Calculated properties

DD-RSH-CAM with spin-orbit coupling run on GeSi2Se6 (Ibam) finished: calculated minimum direct energy gap less the fundamental gap with the dielectric-dependent range-separated hybrid DD-RSH-CAM = 0.18 eV
DD-RSH-CAM with spin-orbit coupling run on Sc₆MoO₁₂ (R-3, #148) finished: calculated minimum direct energy gap less the fundamental gap with the dielectric-dependent range-separated hybrid DD-RSH-CAM = 0.10 eV